DFT results

compound	case	method	remark	result
amorphous Si:H at 10 at.% H concentration (cell composition H<sub>12</sub>Si<sub>108</sub>)	reaction Si-Si + H2S → Si-SH + H-Si of one molecule with one Si-Si bond, at one 2.36 Å bond picked as typical, with the attacked Si bonded to 4 Si, and the leaving Si to 4 Si at angles of 88°, 102° and 111° to the bond, at the transition state	r2SCAN+rVV10	a learned potential made the glass; other bonds change too	partial-Hessian imaginary frequency (remaining host atoms fixed) 595 cm⁻¹; distance d between the Si at the site of attack and the leaving Si 2.49 Å; Si(attacked)–S(molecule) distance 2.79 Å; distance between the S of the molecule and the transferred H 1.88 Å; Si(leaving)–H(transferred) distance 1.77 Å
amorphous SiBCN with 8% H (modelled as Si28B24N54C8H10)	reaction B-N + CH3OH → B-OCH3 + H-N of one molecule with one B-N bond, mean over 3 typical bonds	rev-vdW-DF2 on r2SCAN+rVV10 geometries	barely checked against measurements; the glass is a bond-switching model; this glass's gap and easiest reactions may be those of defects; probably about 0.2 eV too low, to judge by coupled cluster on molecules; many such bonds gave no path; at some sites the attacked bond doesn't fully break; at some sites the H passes by way of another atom	energy of the transition state with respect to the separated reactants (free molecule and glass) 1.40 eV; energy barrier relative to the most stable pre-reaction complex at the bond 2.09 eV
Al1 N1	Cr atom occupying an Al lattice site (CrAl), charge 0, spin 3/2, about Cs symmetry, nucleus: Al with 4 N at 1.88 to 1.90 Å, 3.13 Å from the atom with the most spin, mean of 2 alike	r2SCAN on HSE06 geometries	-	²⁷Al nuclear quadrupole coupling constant (NQCC) 1.44 MHz; Voronoi spin population of the atom 0.012 electrons
amorphous In-Ga-Zn oxide (In:Ga:Zn = 2:1:2)	Zn atom (bonded to 4 O; 3.75 Å from the defect) at an O vacancy holding one H (charge -1; as H on metal; the missing O was bonded to 3 In and 1 Zn; nearest metals In at 1.8 Å, In at 2.2 Å, Zn at 2.2 Å, In at 2.3 Å and Zn at 3.7 Å)	LAK on r2SCAN geometries	such values missed their lab check; a learned potential made the glass; it may ionize in a larger cell; metals trap two of the electrons, and in HSE06 such forms are almost never as stable as charge +1	⁶⁷Zn NMR quadrupolar coupling parameter C_Q -21.7 MHz
elementary step CH<sub>3</sub>F* → CH<sub>3</sub>* + F* at the Si/Ti-terminated (0001) surface of Ti<sub>5</sub>Si<sub>3</sub>	-	rev-vdW-DF2	the program warned about an electronic state	C-F bond length in the transition state (breaking bond) 1.69 Å; magnitude of the TS imaginary frequency with the slab atoms held fixed 719 cm⁻¹; net QTAIM charge on the adsorbate in the transition state -0.28 e; ZPE correction to the forward barrier -0.09 eV
amorphous In-Zn-O with In:Zn = 1:1	Zn atom (bonded to 5 O; to 4 O without the defect; 2.62 Å from the defect) at interstitial H (charge +1; as a hydroxyl; nearest metals Zn at 2.5 Å, Zn at 2.6 Å, Zn at 2.6 Å, In at 2.6 Å and In at 2.8 Å)	r²SCAN	such values missed their lab check; a learned potential made the glass	⁶⁷Zn NMR quadrupolar coupling parameter C_Q 13.1 MHz; EFG asymmetry parameter η 0.19
step MoF<sub>5</sub>* + H* → MoF<sub>4</sub>* + HF* on Mo(110) with a preadsorbed H coverage of 10.7 nm⁻²	1.12 nm² cell	r2SCAN+rVV10//rev-vdW-DF2	the same calculation in rev-vdW-DF2 missed its lab check on clean surfaces' barriers; an adsorbed state may be short-lived; only an estimate, as no saddle converged	activation energy relative to the separately adsorbed reactants 1.92 eV
hydroxylated w-ZnO(0001) with a bridging OH coverage of 5.6 nm⁻²	surface Zn atom (bonded to 3 O, and to O of the adsorbate; 1.3 Å below the adsorbate-free surface's top heavy atom) beside the adsorbed product of the step O-ZnEt* + OH → O-Zn(OH)* + Et (earlier: ZnEt2 binds at O-H and loses Et as C2H6), coverage 0.92 per nm²	r2SCAN ΔSCF on r2SCAN+rVV10 geometries	its lab check passed, but had no case like this; the slab has an unscreened polarization field; the slab's own field lowers the top's lines by roughly 0.2 eV against the substrate's; the product may have lower forms	Zn 2p3/2 binding energy shift relative to the substrate peak 0.38 eV; initial-state part of BE(Zn 2p3/2) − BE(substrate Zn 2p3/2) 0.23 eV
OH⁻-mediated scission of the Si-O bond in Si(OH)<sub>3</sub>-OH, in water	6 further explicit waters, etchant at 1 mol/L, associative path	ωB97M-V/SMD//B3LYP-D4	this method missed its lab check	maximum Gibbs energy rise from the reactants or any minimum to a later transition state at 25 °C 56.2 kJ mol⁻¹; log10(k<sub>Eyring</sub>/s⁻¹) per bond at 25 °C with 1 mol/L etchant 2.9; log10 of the bimolecular Eyring rate constant per bond (L mol⁻¹ s⁻¹, 25 °C, dilute limit) 6.2
Mn diffusion along the coherent interface of Cu(111) with two sheets of h-BN	matched at 1:1 surface cells, rotated by 0°, BN strained by 0.7% and 0.7%	rev-vdW-DF2	the same calculation in r2SCAN missed its lab check; an idealized interface	E<sub>m</sub>(Mn_Cu–V_Cu) along [-101] 0.66 eV; E<sub>m</sub>(Mn_Cu–V_Cu) along [1-21] 0.66 eV; Mn interstitial/interstitialcy migration energy, [-101] direction 0.45 eV; Mn interstitial/interstitialcy migration energy, [1-21] direction 0.45 eV
3C-SiC	vacancy-mediated Sb diffusion on the Si sublattice, path: the lowest for long-range travel, charge +1	HSE06	not checked against measurements	lowest principal value of the elastic dipole difference, saddle point minus orientation-averaged ground state (positive = expansive) 6.0 eV; intermediate principal value of the saddle-point elastic dipole tensor relative to the orientation-averaged ground state (positive = expansive) 12.4 eV; maximum eigenvalue of the elastic dipole difference P<sub>saddle</sub> − ⟨P<sub>gs</sub>⟩, with ⟨ ⟩ the average over orientations (positive = expansive) 32.5 eV
polar orthorhombic ZrO<sub>2</sub> (space group Pca2₁)	clamped to the polar phase's (011) plane at -3% biaxial strain, in its own lowest orientation	r²SCAN	not checked against measurements	calculated E<sub>gap</sub> 4.42 eV